Calculated properties

interstitial B at the coincidence interface of B20 CoSi(001) with Ta-terminated WC-type TaN(0001), A = 1.54 nm² per solute, coincidence lattice of 8:21 surface meshes, azimuthal rotation 0°, TaN strained by -0.5% and -1.5%; PBEsol (remark: the same calculation in r2SCAN missed its lab check; an idealized interface, with no sites tried inside the TaN; the interface was relaxed in a higher electronic state; the conductor would break within itself first); Rice-Wang ΔW_sep per solute, solute retained on the cleaved CoSi surface (< 0 embrittling): 0.77 eV
Ir (Fm-3m), vanadium atoms randomly occupying iridium lattice sites, defect-to-lattice-site ratio 12.0:100; r²SCAN on PBEsol geometries; approximate relative contribution of iridium to the PDOS at EF: 86 %; approximate relative contribution of vanadium to the PDOS at EF: 14 %
adsorbate-free Cu2O(111), reaction CuCl(CO)* + CO(g) → CuCl(CO)2* at a top Cu atom (originally bonded to 1 O), 1.24 nm² slab cell; r²SCAN+rVV10 (remark: not checked against measurements; a state may be metastable; its electronic state is in doubt); ligand uptake energy (negative = exothermic): -0.94 eV
bromellite (BeO), Ga incorporated on the Be sublattice, N_defect = 1e20 cm^-3, charge state -1, free-carrier scattering omitted; HSE06 (partly with r²SCAN force constants) + T-matrix and Boltzmann transport (remark: the same calculation in r2SCAN missed its lab check on dopants that give free carriers; the defect's scattering is probably a little low); average phonon-defect scattering rate at 3 THz: 290 ns⁻¹; average phonon-defect scattering rate at 4 THz: 96 ns⁻¹; average phonon-defect scattering rate at 6 THz: 120 ns⁻¹; average phonon-defect scattering rate at 8 THz: 180 ns⁻¹; average phonon-defect scattering rate at 12 THz: 180 ns⁻¹; average phonon-defect scattering rate at 16 THz: 210 ns⁻¹
gaseous CF3I, name: trifluoroiodomethane; binary-encounter-Bethe (BEB) theory on Hartree-Fock orbitals with an ωB97M-V threshold (remark: this method missed its lab check); peak electron-impact TICS: 8.66 Å²
monolayer AgBiP2Se6 in the CuInP2S6 structure, undisplaced configuration, lattice relaxed independently; PBEsol (remark: not checked against measurements); E − E_polar: 38.17 meV per 10-atom cell
SiH3SiHSiH3 on Si-terminated CoSi2(111) with 5.4 Co atoms per nm² preadsorbed, slab cell with a surface area of 1.12 nm²; rev-vdW-DF2 (remark: an adsorbed state may be short-lived); shortest Si–Co bond length between adsorbate and surface: 2.25 angstrom; shortest H–Co bond length between adsorbate and surface: 1.59 angstrom; shortest bond from adsorbate Si to surface Si: 2.67 angstrom; maximum Si–H bond distance in the adsorbate: 1.76 angstrom; d(Si–Si) in the adsorbate: 2.37 angstrom
bare Cu(110) surface, C atom (in C2H5; bonded to 2 H and C, and to 2 Cu of the surface) of the adsorbed product of the step ZnEt2 → ZnEt* + Et*, 0.93 nm⁻² coverage; PBEsol ΔSCF on r²SCAN+rVV10 geometries (remark: not checked against measurements; the product may have lower forms); C 1s CLS (reference: C bonded to 3 H and C in gas-phase Et2Zn, work function φ of the adsorbate-free surface added): -2.26 eV
α-Al2O3, Ca incorporated on the Al sublattice adjacent to an interstitial H atom, charge +2, spin 1, about C1 symmetry, nucleus: O with 3 Al at 1.86 to 1.94 Å and 1 Ca at 2.15 Å, 2.15 Å from the atom with the most spin; PBEsol on HSE06 geometries; ¹⁷O isotropic hyperfine coupling constant: -22.1 MHz; electron–nuclear dipolar coupling constant T for ¹⁷O (A∥ = A_iso + 2T): -28.0 MHz; e²qQ/h for ¹⁷O: -4.65 MHz; net spin within the atom's Voronoi cell: 0.347 electrons
BN (F-43m), interstitial C atom, q = -1, 1 unpaired spin, defect density 1e20 cm⁻³, without phonon-carrier scattering; r²SCAN + T-matrix and Boltzmann transport (remark: this method missed its lab check on dopants that give free carriers; the defect's scattering is probably a little low; leaves out scattering by the defect's spin or reorientation); phonon thermal conductivity degradation (T = 300 K): 53 %; thermal resistivity increment ΔW (300 K): 1.4 m K/kW
w-Zn0.67Mg0.33O with 2.08% Si and 2.08% compensating vacancies on the cation sublattice, zero stress, one Zn30Mg16SiO48 special quasirandom structure (SQS); HSE06 (remark: not checked against measurements); static relative permittivity εr normal to c at constant strain: 7.41; c-axis static dielectric constant, strain-clamped: 8.41
uncoated hexagonal La2O3 (0001), ordered monolayer of the carboxylic acid C11H5F17O2 (R-COOH → RCOO* + H*, R = 1H,1H,2H,2H-perfluorodecyl, H* on a surface anion); rev-vdW-DF2 (remark: not checked against measurements; a small difference, which magnifies errors; at one density or more, includes a rearrangement of the surface); differential reaction energy per molecule from 2.49 to 2.99 molecules/nm² (negative = favorable): -2.0 eV; differential reaction energy per molecule from 2.99 to 3.74 molecules/nm² (negative = favorable): -3.3 eV
InAs:Cl (F-43m, [Cl] = 1.1×10²¹ cm⁻³, 6.25% of the As sublattice), periodic array of neutral dopants, at the undoped r2SCAN+rVV10 lattice, second-lowest competing form, site symmetry -43m; r²SCAN (remark: not checked against measurements); energy relative to the preferred form with site symmetry mm2: 0.62 eV; mean Cl nearest-neighbour bond length: 2.802 angstrom; displacement of the Cl atom from its ideal lattice site: 0.00 angstrom
Cl-doped amorphous In-Ga-O (one Cl_O, In:Ga = 1:5), O site, originally CN = 3 with r(O–Ga) = 1.87, 1.91, 1.92 Å; DD-PBE0 (remark: a learned potential made the glass; not checked against measurements; one site in one model; one of its charges may have a lower form; includes a lasting rearrangement of the glass); (+/−) thermodynamic transition level below the conduction band edge: -0.55 eV
reaction Ni(dmap)2* → Ni(dmap)* + dmap* on Ni/Si-terminated NiSi(111) precovered with 2.6 H per nm², 1.54 nm² cell, dmap: 1-dimethylamino-2-propoxide; RPBE//rev-vdW-DF2; ETS − EIS, with the adsorbed reactant as initial state: 0.15 eV; transition-state energy relative to the gas-phase reactant: -1.73 eV
non-crystalline In-Zn oxide of metal composition In:Zn = 1:3, Zn atom (bonded to 4 O; 3.65 Å from the defect) at interstitial H (charge -1; as H on metal; nearest metals Zn at 1.6 Å, In at 1.9 Å, Zn at 2.7 Å, Zn at 3.0 Å and Zn at 3.1 Å); r²SCAN (remark: such values missed their lab check; a learned potential made the glass; usually not the lowest form at this charge); C_Q(⁶⁷Zn): -16.3 MHz; quadrupole asymmetry parameter η: 0.82